First-principles data

With r²SCAN, we obtain for triclinic CaAg4F7 (space group P-1) a states at the Fermi level per eV per atom of its element (Ag 4d) of 0.17, a states at the Fermi level per eV per atom of its element (Ca 3d) of 0.003 and a states at the Fermi level per eV per atom of its element (F 2p) of 0.047. With r²SCAN, we obtain for hexagonal CaMg2Zn6 (space group P6/mmm) a states at the Fermi level per eV per atom of its element (Ca 3d) of 0.52 and a states at the Fermi level per eV per atom of its element (Zn 3d) of 0.005. With r²SCAN, we obtain for tetragonal Ag4PaF10 (space group I4/m) a states at the Fermi level per eV per atom of its element (Ag 4d) of 2.04, a states at the Fermi level per eV per atom of its element (Pa 6d) of 0.022, a states at the Fermi level per eV per atom of its element (Pa 5f) of 0.10 and a states at the Fermi level per eV per atom of its element (F 2p) of 0.30. Calculations on Ca2Mg3Pt2Sn (space group Cm) with r²SCAN yield a states at the Fermi level per eV per atom of its element (Ca 3d) of 0.38, a states at the Fermi level per eV per atom of its element (Pt 5d) of 0.17, a states at the Fermi level per eV per atom of its element (Sn 5s) of 0.033 and a states at the Fermi level per eV per atom of its element (Sn 5p) of 0.78. Calculations on monoclinic Y2Ti4Co3N3 (space group C2/c) with r²SCAN yield a states at the Fermi level per eV per atom of its element (Y 4d) of 0.50, a states at the Fermi level per eV per atom of its element (Ti 3d) of 0.74, a states at the Fermi level per eV per atom of its element (Co 3d) of 0.83 and a states at the Fermi level per eV per atom of its element (N 2p) of 0.087. Calculations on BaPt4Ga4 (space group P42/nmc) with r²SCAN yield a states at the Fermi level per eV per atom of its element (Ba 5d) of 0.25, a states at the Fermi level per eV per atom of its element (Pt 5d) of 0.23, a states at the Fermi level per eV per atom of its element (Ga 4s) of 0.066 and a states at the Fermi level per eV per atom of its element (Ga 4p) of 0.36. With r²SCAN, we obtain for tetragonal CaAgSn2 (space group I4/mmm) a states at the Fermi level per eV per atom of its element (Ca 3d) of 0.22, a states at the Fermi level per eV per atom of its element (Ag 4d) of 0.029, a states at the Fermi level per eV per atom of its element (Sn 5s) of 0.050 and a states at the Fermi level per eV per atom of its element (Sn 5p) of 0.28. Calculations on CaRhAl5 (space group P4/mmm) with r²SCAN yield a states at the Fermi level per eV per atom of its element (Ca 3d) of 0.35, a states at the Fermi level per eV per atom of its element (Rh 4d) of 0.26 and a states at the Fermi level per eV per atom of its element (Al 3p) of 0.25. With r²SCAN, we obtain for Mg2In6Bi (space group C2/m) a states at the Fermi level per eV per atom of its element (In 5s) of 0.14, a states at the Fermi level per eV per atom of its element (In 5p) of 0.34, a states at the Fermi level per eV per atom of its element (Bi 6s) of 0.037 and a states at the Fermi level per eV per atom of its element (Bi 6p) of 0.50. Calculations on tetragonal HfPt2Zn (space group I4/mmm) with r²SCAN yield a states at the Fermi level per eV per atom of its element (Hf 5d) of 0.12, a states at the Fermi level per eV per atom of its element (Pt 5d) of 0.042 and a states at the Fermi level per eV per atom of its element (Zn 3d) of 0.002. Calculations on monoclinic NiGeSe (space group P21/c) with r²SCAN yield a states at the Fermi level per eV per atom of its element (Ni 3d) of 0.17, a states at the Fermi level per eV per atom of its element (Ge 4s) of 0.033, a states at the Fermi level per eV per atom of its element (Ge 4p) of 0.059 and a states at the Fermi level per eV per atom of its element (Se 4p) of 0.11. With r²SCAN, we obtain for Ti4CuGaC2 (space group P-6m2) a states at the Fermi level per eV per atom of its element (Ti 3d) of 0.75, a states at the Fermi level per eV per atom of its element (Cu 3d) of 0.15, a states at the Fermi level per eV per atom of its element (Ga 4s) of 0.025, a states at the Fermi level per eV per atom of its element (Ga 4p) of 0.17 and a states at the Fermi level per eV per atom of its element (C 2p) of 0.065.